Computed values

Within r²SCAN+rVV10, As5 La4 Sr1 [Immm, orthorhombic] is found to have a mean Sr Bader volume of 19.6 Å^3, a mean La Bader volume of 23.2 Å^3 and a mean As Bader volume of 37.0 Å^3.

Within r²SCAN+rVV10, Ca1 Cl5 Na1 Tl2 [Cmc2<sub>1</sub>, orthorhombic] is found to have a mean Na Bader volume of 9.5 Å^3, a mean Tl Bader volume of 30.9 Å^3, a mean Ca Bader volume of 13.3 Å^3 and a mean Cl Bader volume of 33.0 Å^3.

Within r2SCAN meta-GGA, Ba1 Ga1 Si1 Sr1 [Amm2, orthorhombic] is found to have a mean Ba Bader volume of 31.5 Å^3, a mean Sr Bader volume of 23.6 Å^3, a mean Ga Bader volume of 35.6 Å^3 and a mean Si Bader volume of 37.2 Å^3.

Within r2SCAN meta-GGA, Al1 Ba2 Ge4 Zn3 [P-4m2, tetragonal] is found to have a mean Ba Bader volume of 25.5 Å^3, a mean Zn Bader volume of 16.8 Å^3, a mean Al Bader volume of 12.1 Å^3 and a mean Ge Bader volume of 26.2 Å^3.

Within r2SCAN meta-GGA, Co3 N1 Nb3 [Fd-3m, cubic] is found to have a mean Nb Bader volume of 13.9 Å^3, a mean Co Bader volume of 12.8 Å^3 and a mean N Bader volume of 9.7 Å^3.

Within r²SCAN+U, NiWO4 [P2/c] is found to have a mean Ni Bader volume of 8.7 Å^3, a mean W Bader volume of 8.7 Å^3 and a mean O Bader volume of 11.7 Å^3.

Ca2 Cl8 Pb1 Sn1 [P2/m, monoclinic] was studied in r²SCAN+rVV10, where its mean Ca Bader volume equals 13.4 Å^3, its mean Pb Bader volume equals 24.0 Å^3, its mean Sn Bader volume equals 22.2 Å^3 and its mean Cl Bader volume equals 34.1 Å^3.

Within r2SCAN meta-GGA, Ca2 Ir3 Sn5 [Cmc2<sub>1</sub>, orthorhombic] is found to have a mean Ca Bader volume of 13.3 Å^3, a mean Ir Bader volume of 26.2 Å^3 and a mean Sn Bader volume of 21.5 Å^3.

Within r2SCAN meta-GGA, Ni1 Sn3 V12 [Pmmm, orthorhombic] is found to have a mean V Bader volume of 12.8 Å^3, a mean Ni Bader volume of 16.8 Å^3 and a mean Sn Bader volume of 22.5 Å^3.

Bi2 K3 Pm1 Se6 [C2/m, monoclinic] was studied in r²SCAN+rVV10, where its mean K Bader volume equals 21.4 Å^3, its mean Pm Bader volume equals 19.6 Å^3, its mean Bi Bader volume equals 23.8 Å^3 and its mean Se Bader volume equals 38.1 Å^3.

Al2 O8 Sr3 Zr1 [P-3m1, trigonal] was studied in r2SCAN meta-GGA, where its mean Sr Bader volume equals 17.0 Å^3, its mean Al Bader volume equals 3.5 Å^3, its mean Zr Bader volume equals 9.6 Å^3 and its mean O Bader volume equals 15.9 Å^3.

Within r²SCAN+rVV10, hexagonal boron nitride is found to have a mean B Bader volume of 1.8 Å^3 and a mean N Bader volume of 15.8 Å^3.

Within r2SCAN meta-GGA, Ho4N2S3 [C2/m] is found to have a mean Ho Bader volume of 15.3 Å^3, a mean N Bader volume of 18.1 Å^3 and a mean S Bader volume of 29.8 Å^3.

Within r²SCAN+U, O9 V4 [C2/m, monoclinic] is found to have a mean V Bader volume of 7.6 Å^3 and a mean O Bader volume of 15.8 Å^3.

Within r2SCAN meta-GGA, Pd2 Zn3 Zr2 [C2/m, monoclinic] is found to have a mean Zr Bader volume of 15.1 Å^3, a mean Pd Bader volume of 21.1 Å^3 and a mean Zn Bader volume of 15.0 Å^3.

C<sub>9</sub>H<sub>11</sub>FN<sub>2</sub>O<sub>5</sub> [P2<sub>1</sub>, monoclinic] was studied in r²SCAN+rVV10, where its mean C Bader volume equals 6.8 Å^3, its mean H Bader volume equals 4.9 Å^3, its mean O Bader volume equals 16.1 Å^3, its mean N Bader volume equals 12.6 Å^3 and its mean F Bader volume equals 15.2 Å^3.

Within r2SCAN meta-GGA, Ca3Pt2Ga9 [Immm] is found to have a mean Ca Bader volume of 13.6 Å^3, a mean Pt Bader volume of 24.9 Å^3 and a mean Ga Bader volume of 19.1 Å^3.

Within r2SCAN meta-GGA, Ca5 Rh3 [P6<sub>3</sub>/mcm, hexagonal] is found to have a mean Ca Bader volume of 15.3 Å^3 and a mean Rh Bader volume of 38.3 Å^3.

Within r2SCAN meta-GGA, Mo6 Ti1 V12 [P-1, triclinic] is found to have a mean Ti Bader volume of 10.9 Å^3, a mean V Bader volume of 12.4 Å^3 and a mean Mo Bader volume of 18.2 Å^3.

Within r2SCAN meta-GGA, B1 Cu1 N1 Y1 [P4/nmm, tetragonal] is found to have a mean Y Bader volume of 12.9 Å^3, a mean Cu Bader volume of 12.2 Å^3, a mean B Bader volume of 7.6 Å^3 and a mean N Bader volume of 14.4 Å^3.

ordered K<sub>0.2</sub>Na<sub>0.8</sub>Cl [R-3m, rhombohedral] was studied in r2SCAN meta-GGA, where its mean K Bader volume equals 20.4 Å^3, its mean Na Bader volume equals 9.3 Å^3 and its mean Cl Bader volume equals 35.8 Å^3.

Within r²SCAN+U, Fe1 Li2 O4 Sn1 [C2/c, monoclinic] is found to have a mean Li Bader volume of 3.2 Å^3, a mean Fe Bader volume of 9.4 Å^3, a mean Sn Bader volume of 9.7 Å^3 and a mean O Bader volume of 14.0 Å^3.

Within r2SCAN meta-GGA, Fe1 Sc2 Ta1 [P4mm, tetragonal] is found to have a mean Sc Bader volume of 15.8 Å^3, a mean Ta Bader volume of 24.3 Å^3 and a mean Fe Bader volume of 21.2 Å^3.

Cu1 S2 Sc1 [P2/m, monoclinic] was studied in r2SCAN meta-GGA, where its mean Cu Bader volume equals 12.9 Å^3, its mean Sc Bader volume equals 10.0 Å^3 and its mean S Bader volume equals 24.8 Å^3.